formula	symmetry	system	method	remark	result
monoclinic LiSnBr₃	P2₁/m	applied [100]–[010] shear of +3.38%	r²SCAN+D3(BJ)-ATM	-	min. optical phonon freq. at Γ (imag. as negative) 25.99 cm⁻¹; direction-averaged optical dielectric constant 4.015; n_avg (long-wavelength limit, mean over directions) 2.004
tetragonal Ag₂CdSiTe₄	I-42m	-	PBEsol	without LO-TO splitting	ω_max(Γ) 344 cm⁻¹
monoclinic Sc₃Al₃P₂O₆	C2/m	-	r²SCAN	-	V/N 13 Å^3/atom
SrZnSeO5	C2/c	-	HISS	-	electron effective mass 0.40 m_e
tetragonal TaVCrRu	P4mm	-	r²SCAN	-	enthalpy of formation -0.2 eV/atom
SiSn	Pmma	+1.2% biaxial strain in the (001) plane	HSE06	-	theoretical E_gap 0.2 eV
orthorhombic CuSbTe	Pmn2₁	-	r²SCAN+SOC	-	DOS within ~0.2 eV of E_F 0.377 states/eV per atom
cubic Ni₄MnGe₃	Im-3m	-	PET-OMat-S (machine-learned potential)	not the ground state; without LO-TO splitting	ω_max(Γ) 247 cm⁻¹